B3LYP gives ordered Hf₀.₇₅Zr₀.₂₅O₂ (Cc, No. 9) (remark: doubtful: it includes the strain energy of another functional's geometry) an energy relative to the Pm order of -0.148 meV/atom.